With PBEsol, we obtain for rhombohedral FeRuAl2O6 in R3 (remark: doubtful) a cell volume per atom of 9.4 Å³/atom.